We ran r2SCAN on In3AlN3As (Cm) and found that its volume per atom is 17 Å³/atom.

When FrNa2AsS4 (I-42m) (+0.75% biaxial strain in the (100) plane) is calculated with r2SCAN, the volume per atom is 29 Å³/atom.

When TiTaMoAl (Cmm2) is calculated with GAM, the average DOS within approximately ±0.4 eV of the Fermi level is 0.574 states/eV per atom.

When MgHg2MnTe4 (P-4m2) is calculated with r2SCAN (remark: not the ground state), the maximum spin magnetic moment on a single atom is 4.546 Bohr magnetons.

We ran rev-vdW-DF2 on K2SnPbF6 (Pm) and found that its calculated energy gap is 3.5 eV.

When ordered Cd0.25Mg0.75Se0.25Te0.75 (R3m) (at 2 gigapascals) is calculated with r2SCAN (remark: without LO-TO splitting), the highest-frequency Γ mode without LO–TO splitting is 323 cm⁻¹.

We ran HSEsol on MgNbCo2 (P4/mmm) (in the unit cell of MgNbPt2) and found that its average DOS within approximately ±0.2 eV of the Fermi level is 0.373 states/eV per atom.

When CuInSSe (I212121) (uniaxially strained by -0.75% along [001]) is calculated with PBEsol (remark: without LO-TO splitting), the highest-frequency Γ mode without LO–TO splitting is 299 cm⁻¹.